Formula; Space group; Functional; Result
HfZr12In3; P4/mmm; DFT (r2SCAN); "bare intraband plasma frequency ħω_p 2.79 eV; lowest principal unscreened plasma frequency 2.43 eV; lowest bulk plasmon energy 15.90 eV; negative of the ratio of the real to the imaginary part of the permittivity at 633 nm 0.19; solar energy absorption of an opaque layer 38 %; visible light transmittance of a 10 nm film 22 %"
orthorhombic Al5Pd6Zr; Cmmm, No. 65; DFT (r2SCAN); "bare intraband plasma frequency ħω_p 4.40 eV; lowest principal unscreened plasma frequency 3.15 eV; lowest bulk plasmon energy 16.67 eV; negative of the ratio of the real to the imaginary part of the permittivity at 633 nm 0.25; solar energy absorption of an opaque layer 39 %; visible light transmittance of a 10 nm film 27 %"
monoclinic Y4SbAsS2; P2/m, No. 10; DFT (r2SCAN); "bare intraband plasma frequency ħω_p 4.02 eV; lowest principal unscreened plasma frequency 3.84 eV; lowest bulk plasmon energy 16.50 eV; solar energy absorption of an opaque layer 58 %; visible light transmittance of a 10 nm film 60 %; spectral width of the hyperbolic regime 0.00 eV"
orthorhombic SnSr3Ge3; Cmcm, No. 63; DFT (r2SCAN); "bare intraband plasma frequency ħω_p 2.13 eV; lowest principal unscreened plasma frequency 1.65 eV; lowest bulk plasmon energy 12.38 eV; solar energy absorption of an opaque layer 52 %; visible light transmittance of a 10 nm film 25 %; spectral width of the hyperbolic regime 0.00 eV"
orthorhombic RhPt2Si; Fmmm, No. 69; DFT (r2SCAN); "bare intraband plasma frequency ħω_p 3.40 eV; lowest principal unscreened plasma frequency 3.04 eV; lowest bulk plasmon energy 18.46 eV; solar energy absorption of an opaque layer 40 %; visible light transmittance of a 10 nm film 16 %; spectral width of the hyperbolic regime 0.00 eV"
tetragonal Zn4PtHf5; P4/mmm, No. 123; DFT (r2SCAN); "bare intraband plasma frequency ħω_p 2.95 eV; lowest principal unscreened plasma frequency 2.16 eV; lowest bulk plasmon energy 15.94 eV; solar energy absorption of an opaque layer 43 %; visible light transmittance of a 10 nm film 20 %; spectral width of the hyperbolic regime 0.00 eV"
HfRhPdGa; F-43m; DFT (r2SCAN); "bare intraband plasma frequency ħω_p 4.71 eV; lowest bulk plasmon energy 14.64 eV; solar energy absorption of an opaque layer 47 %; visible light transmittance of a 10 nm film 41 %; average interband ε₂ between 800 and 2500 nm 26"
tetragonal ordered Ba0.25Ca0.75Mg; P4/mmm, No. 123; DFT (r2SCAN); "bare intraband plasma frequency ħω_p 3.79 eV; lowest bulk plasmon energy 9.33 eV; negative of the ratio of the real to the imaginary part of the permittivity at 633 nm 0.52; solar energy absorption of an opaque layer 34 %; visible light transmittance of a 10 nm film 38 %; spectral width of the hyperbolic regime 0.00 eV"
Ta4Nb3W; Pmna; DFT (r2SCAN); "bare intraband plasma frequency ħω_p 7.74 eV; lowest bulk plasmon energy 22.48 eV; negative of the ratio of the real to the imaginary part of the permittivity at 633 nm 0.06; solar energy absorption of an opaque layer 33 %; visible light transmittance of a 10 nm film 28 %; spectral width of the hyperbolic regime 0.00 eV"
BaMgAg4Zn2; R-3m; DFT (r2SCAN); "bare intraband plasma frequency ħω_p 5.47 eV; lowest principal unscreened plasma frequency 3.77 eV; lowest bulk plasmon energy 7.79 eV; negative of the ratio of the real to the imaginary part of the permittivity at 633 nm 1.9; solar energy absorption of an opaque layer 22 %; visible light transmittance of a 10 nm film 40 %"
cubic GaVCo2; Fm-3m, No. 225; DFT (r2SCAN); "bare intraband plasma frequency ħω_p 2.81 eV; lowest bulk plasmon energy 16.88 eV; solar energy absorption of an opaque layer 43 %; visible light transmittance of a 10 nm film 7 %; average interband ε₂ between 800 and 2500 nm 14"
orthorhombic AgCu10Ca; Pmmm, No. 47; DFT (r2SCAN); "bare intraband plasma frequency ħω_p 5.64 eV; lowest principal unscreened plasma frequency 5.22 eV; lowest bulk plasmon energy 7.48 eV; negative of the ratio of the real to the imaginary part of the permittivity at 633 nm 0.75; solar energy absorption of an opaque layer 29 %; visible light transmittance of a 10 nm film 31 %"